Calculated properties

With r2SCAN+rVV10, we obtain for the Lu2SiO5(11-1) [C2/c]/Sr2Ge(010) [Pnma] interface an interfacial work of separation of 1.51 J/m^2, a shortest nearest-neighbor distance across the interface of 2.46 Å and an interfacial dipole of -0.885 eV.
With r2SCAN+rVV10 with HSE06 band edges, we obtain for Pna21 BeSiN2(100) on Fm-3m CaO(100), fit 2 a valence-band edge of BeSiN2 above that of CaO of 0.119 eV and a conduction-band edge of BeSiN2 above that of CaO of 1.31 eV.
Calculations on Al on BP(110) with r2SCAN with HSE06 band edges (remark: this method failed a lab check: a barrier's change between two contacts on one III–V crystal; this method failed a lab check: a barrier's change between two nitrides or other such compounds on Si or Ge) yield an n-type SBH of 1.50 eV and a p-type SBH of 0.445 eV.
With r2SCAN+rVV10, we obtain for the ZrO2(110) [Fm-3m]/CuGaS2(110) [I-42d] interface an interfacial work of separation of 1.52 J/m^2, a shortest nearest-neighbor distance across the interface of 1.87 Å and an interfacial dipole of -2.10 eV.
With r2SCAN+rVV10, we obtain for the Zr(0001) [P63/mmc]/Si3N4(10-10) [P31c] interface (remark: this method failed a lab check: work of separation) an interfacial work of separation of 3.96 J/m^2.
Calculations on ErScIn (No. 194) with DFT (r2SCAN) yield a W_adh with Al(001) (DFT, r²SCAN) of 2.04 J/m^2, a specific interfacial energy in contact with aluminum (001) using the r2SCAN functional of 0.23 J/m^2 and a wetting ratio W_ad/2γ with Al(001) (r²SCAN) of 0.951.
Calculations on P6/mmm LaZn5(0001) on P63/mmc Cd(0001) with r2SCAN+rVV10 yield an interfacial work of separation of 1.71 J/m^2, a shortest nearest-neighbor distance across the interface of 2.71 Å and a V_CPD of 0.900 eV.
With r2SCAN+rVV10 with HSE06 band edges, we obtain for Pnma Ca2Sn(100) on P4/nmm BaHCl(001) a valence-band edge of Ca2Sn above that of BaHCl of 4.22 eV and a conduction-band edge of Ca2Sn above that of BaHCl of 0.161 eV.